Calculated properties

We ran rev-vdW-DF2//r²SCAN+rVV10 on pyridine adsorbed on amorphous SiO2 with 4.1 OH per nm² (coverage 0.69 × 10¹⁴ cm⁻², molecular state) (remark: the same calculation in r2SCAN+rVV10 missed its lab check; one small patch, and a learned potential made the glass; the surface is metastable, as it has a lower form) and found that its adsorbate binding energy E_b (more negative = stronger binding) is -1.15 eV.
We ran ωB97X-D3(BJ) on gaseous Rh(C2H4)2I and found that its μ is 5.03 D.
When an interfacial Si dangling bond (O₂Si back-bonds) at the Si(110)/SiO2 interface (1.4 Å into the amorphous SiO2 from interface 1, total charge 0, reaction: Si• + NH3 → Si-NH2 + H) is calculated with r²SCAN+rVV10 (remark: one path at one site in one model; the released atom ends up bonded, not free; an end point may not be fully relaxed; more than one step, with one saddle converged; not checked against measurements), the E_TS − E(DB⁰) − E(NH3, gas) is 0.17 eV.
When the decomposition of surface-bound CH3I to surface-bound CH3 and iodine adatom on Mo(321) is calculated with rev-vdW-DF2, the C-I bond length in the transition state (breaking bond) is 2.46 Å, the absolute value of the transition-state imaginary frequency, frozen slab is 210 cm-1, the net Bader charge of the adsorbate at the transition state is -0.24 e and the ZPE difference between transition state and initial state is -0.05 eV.
When strontium nickel arsenide (SrNi2As2) in I4/mmm (geometry optimized at the r²SCAN level) is calculated with r²SCAN + SOC + Boltzmann transport with a constant mean free path (remark: the same calculation in r2SCAN missed its lab check; so anisotropic that a polycrystal's value can lie far from the mean), the 295 K ordinary Hall coeff. (low field, B along a, − for electrons, + for holes) is 0.223 ×10⁻¹⁰ m³/C, the weak-field ordinary Hall constant at 295 K for a c-axis field (positive if hole-like) is -0.221 ×10⁻¹⁰ m³/C and the direction-averaged ordinary low-field Hall coefficient R_H at 295 K (negative for electrons) is 0.075 ×10⁻¹⁰ m³/C.
We ran scalar-relativistic r²SCAN on a single gas-phase pair of neutral Ar and Au atoms (for the lowest-energy unrestricted determinant found) and found that its ⟨S**2⟩ at r = 0.7 Å is 0.75, its ⟨S**2⟩ at r = 0.8 Å is 0.75, its ⟨S**2⟩ at r = 0.9 Å is 0.75, its ⟨S**2⟩ at r = 1 Å is 0.75, its ⟨S**2⟩ at r = 1.1 Å is 0.75 and its ⟨S**2⟩ at r = 1.2 Å is 0.76.
When an m-HfO2 (011) slab in vacuum (P21/c, 8 cation layers) (1 × (O → NH) per face per cell, cell area 37 Å²) is calculated with HSE06 on r²SCAN+rVV10 geometries (remark: not checked against measurements; sensitive to the arrangement of H; the k-mesh can miss a band edge), the mean ionization potential (IP) of the top and bottom surfaces is 6.79 eV, the average electron affinity (EA) of the top and bottom surfaces is 1.50 eV and the calculated bandgap energy (counting any surface states) is 5.29 eV.
When the reaction OH* + aniline → NHPh* + H2O (surface group's replacement) on bixbyite In2O3(111) ALD starting surface with 3.4 bridging hydroxyls (OH) per nm² (1.78 nm² supercell) is calculated with RPBE//r²SCAN+rVV10 (remark: not checked against measurements; the product isn't quite the equation's), the E(separated products) − E(separated reactants) is 0.84 eV, the E_rxn with the gaseous product still adsorbed, relative to the separated reactants is 0.24 eV and the desorption energy E_des (gaseous product) is 0.61 eV.
We ran transition-state theory on r²SCAN+rVV10 on the reaction Si-H + NH3 → Si-NH2 + H2 of one molecule with one Si-H bond in a-SiCN:H (21 at.% H, Si46N32C26H28) (for one reaction site picked to give a low-energy transition state, where H bonded to 1 Si is displaced from Si bonded to 1 H and 3 N, breaking a 1.49 Å bond) (remark: not checked against measurements; the glass is a bond-switching model; other bonds change too; the highest of 2 saddles; no tunnelling or back reaction) and found that its lg A at 25 °C (prefactor A in s⁻¹, incl. ZPVE contribution) is 13.4, its lg A at 400 °C (prefactor A in s⁻¹, incl. ZPVE contribution) is 12.2 and its lg A at 900 °C (prefactor A in s⁻¹, incl. ZPVE contribution) is 11.8.
When an O atom (neighbours Ga at 1.85 Å (which has 5 O), In at 2.01 Å (5 O), In at 2.25 Å (6 O)) in amorphous In-Ga mixed oxide with a molar In-to-Ga ratio of 1:1 (quenched structure 1, no defects, broadening of 1 eV, energy axis shifted so the ZnO peak matches experiment) is calculated with LAK with a full core hole on r²SCAN geometries (remark: not checked against measurements; a learned potential made the glass), the peak absorption cross section at the oxygen K edge (1st peak out of 4) is 0.78 Mb, the cross section at the 2nd of 4 maxima in the O K-edge NEXAFS is 1.01 Mb, the photoabsorption cross-section σ at the 3rd of 4 O K-edge peaks is 0.55 Mb and the O K-edge absorption cross section at the 4th of 4 peaks is 0.39 Mb.
When an In atom (with a share of the trapped electrons; neighbours O at 2.14, 2.18, 2.19 and 2.19 Å; nearest metal Ga at 2.64 Å; 2.55 Å from the defect) at an O vacancy holding one H (charge -1; as H on metal; the missing O was bonded to 1 In, 1 Ga and 2 Zn; nearest metals Zn at 1.7 Å, Ga at 2.0 Å, Zn at 2.3 Å, In at 2.5 Å and Zn at 3.2 Å) in low-density a-InGaZnO4 model with ρ = 4.75 g·cm⁻³ is calculated with r²SCAN (remark: a learned potential made the glass; it may ionize in a larger cell; metals trap two of the electrons, and in HSE06 such forms are almost never as stable as charge +1), the increase in s-electron count within the atomic sphere relative to the same atom without the defect is 0.11.
When dissociative electron attachment to gas-phase RuH(CO)3 producing RuH(CO)2⁻ and CO is calculated with B2GP-PLYP-D3(BJ)//ωB97X-D3(BJ) (remark: not checked against measurements), the minimum energy thermochemically required for the reaction at 0 K is -0.50 eV.
When the gas-phase oxidative addition Ir(CH2CHCH2)(CO)3 + SiH2Cl2 → Ir(CH2CHCH2)(SiH2Cl)Cl(CO)3 is calculated with PW6B95-D3(BJ)//ωB97X-D3(BJ) (remark: the same calculation in ωB97M-V missed its lab check on transition metals' reaction enthalpies), the enthalpy of reaction at 298 K is 21.6 kJ mol⁻¹.
When the reaction Al(hfac)(CH3)* → Al(hfac)* + CH3* on Ru(0001) (hfac: hexafluoroacetylacetonate) is calculated with optB88-vdW//rev-vdW-DF2 (remark: the same calculation in rev-vdW-DF2 missed its lab check), the activation energy (E_a) relative to the adsorbed reactant state is 0.98 eV.
When the gas-phase dissociative electron attachment e⁻ + YMe2(OH) → YMe2⁻ + OH is calculated with CCSD(T)//ωB97X-D3(BJ) (remark: not checked against measurements), the minimum energy thermochemically required for the reaction at 0 K is 4.40 eV.
We ran transition-state theory with Eckart tunneling on ωB97M-V//ωB97X-D3(BJ) on the gas-phase reaction MoOF4 + SiH3NHSiH3 → Mo(N(SiH3)2)(OH)F4 (second reactant: a molecular model of an imide bridge; surface modeled: silicon nitride) (remark: not checked against measurements) and found that its log10 per-collision reaction probability (HPL, 100 °C) is -27.1, its log10 per-collision reaction probability (HPL, 200 °C) is -22.7, its log10 per-collision reaction probability (HPL, 300 °C) is -19.8 and its log10 per-collision reaction probability (HPL, 400 °C) is -17.7.
When the reaction MoCl5 → MoCl4* + Cl* at a full inhibitor layer of ethanol (bound by EtOH + OH* → C2H5O* + H2O; 4.7 per nm²) on amorphous Ta2O5 with 4.7 OH/nm² (surface cell area 1.27 nm²) is calculated with r²SCAN+rVV10 (remark: an unconfirmed saddle; one patch of a glass that a learned potential made; the slab has a lower form), the q_B(reacting Ta, TS) from Bader charge analysis is 3.00 e, the q_B(reacting O, TS) from Bader charge analysis is -1.22 e, the q_B(reacting Mo, TS) from Bader charge analysis is 2.19 e and the q_B(reacting Cl, TS) from Bader charge analysis is -0.57 e.
When a layer of CH3O adsorbed on the molybdenum/silicon-terminated (110) face of tetragonal-phase MoSi2 (supercell area of 1.25 nm²) is calculated with optB88-vdW//rev-vdW-DF2 (remark: not checked against measurements), the adlayer formation energy per adsorbate at 0.8 nm⁻², from CH4(g), H2O(g) and H2(g) is 0.10 eV, the adlayer formation energy per adsorbate at 2.4 nm⁻², from CH4(g), H2O(g) and H2(g) is 0.12 eV, the adlayer formation energy per adsorbate at 4.0 nm⁻², from CH4(g), H2O(g) and H2(g) is 0.18 eV, the adlayer formation energy per adsorbate at 5.6 nm⁻², from CH4(g), H2O(g) and H2(g) is 0.21 eV, the adlayer formation energy per adsorbate at 6.4 nm⁻², from CH4(g), H2O(g) and H2(g) is 0.25 eV and the adlayer formation energy per adsorbate at 7.2 nm⁻², from CH4(g), H2O(g) and H2(g) is 0.28 eV.
When the etch step (*Ge)(*GeH)2GeH + HF(g) + H2O(g) → (*Ge)(*GeH)GeHF + *GeH2 + H2O(g) (HF breaking the Ge-Ge chain bond, with H2O as the proton's relay) on Ge(110) surface with each topmost Ge atom bonded to one H atom (cell area 1.36 nm²) is calculated with r²SCAN+rVV10 (remark: its k-points omit Γ, so the gap may be too wide), the position of the slab's lowest empty electronic level after the step and loss of any gaseous product (vacuum level set to zero) is -3.05 eV.
We ran r²SCAN on rescaled PBEsol geometries on a free-standing 0.4 nm thick (111) film of Co in Fm-3m (2 atomic layers) and found that its electronic density of states at the Fermi energy, N(E_F) is 0.704 states/(eV atom).
We ran PBE0-D3(BJ) on the gas-phase reaction Ti(C5Me5)(OMe)3 + HF → TiF(OMe)3 + C5Me5H and found that its magnitude of the imaginary frequency at the transition state is 632 cm-1, its breaking F-H bond length in the transition state is 1.141 Å, its breaking Ti-C bond length in the transition state is 3.427 Å, its C-H distance of the forming bond at the TS is 1.393 Å and its Ti-F distance of the forming bond at the TS is 2.090 Å.
When adsorbed CF4 on Cu(111) is calculated with rev-vdW-DF2 (remark: this method missed its lab check on binding energies), the adsorption free energy in the harmonic approximation at 200 °C and 10 Pa is 0.91 eV, the adsorption free energy in the harmonic approximation at 300 °C and 10 Pa is 1.11 eV and the adsorption free energy in the harmonic approximation at 400 °C and 10 Pa is 1.31 eV.
We ran DLPNO-CCSD(T)/CBS//B3LYP-D4 plus ωB97M-V/SMD solvation on the aqueous reaction HF + W(O)2(OH)(OW(O)2(OH)) → W(O)2F(OH) + W(O)2(OH)2 (undissociated molecules at 1 mol/L in pure water, no explicit solvent) (remark: checked against only a few measurements; the continuum hydrates HF too weakly) and found that its Gibbs free energy change for the reaction at 25 °C is 1.3 kJ mol⁻¹.
We ran PBE0-D3(BJ)//ωB97X-D3(BJ) on the reaction RuF2(CO)4(g) + e⁻ → RuF(CO)4⁺(g) + F⁻(g) + e⁻ (remark: not checked against measurements) and found that its minimum energy thermochemically required for the reaction at 0 K is 8.16 eV.